Computed values

Within r²SCAN+D4, ZrIBr [R3m] is found to have an average volume per atom of 28 Å³ per atom.

GdNiIr4 [P-6m2, No. 187] was studied in r²SCAN, where its average volume per atom equals 17 Å³ per atom.